formula & case & functional & remark & molecular adsorption energy (negative if bound) [eV] \\
\hline
OH-terminated amorphous SiO2 (4.1 OH nm⁻²) & tetrakis(ethylmethylamido)hafnium adsorbed on a full inhibitor layer of bis(dimethylamino)dimethylsilane (bound by SiMe2(NMe2)2 + H* → SiC4H12N* + C2H7N; 2.1 per nm²), cell footprint 1.45 nm² & ωB97M-V//r2SCAN+rVV10 & not checked against measurements; one patch of a glass that a learned potential made; the slab has a lower form & -0.89 \\